DFT results

RPBE gives the C54 TiSi2 (131) twin boundary with W substituting for Si (1.37 solute atoms per nm², with a the shortest axis and c the longest) (remark: not checked against measurements) a segregation energy from the same sort of site in bulk TiSi2 (negative if bound) (most stable site) of -0.82 eV.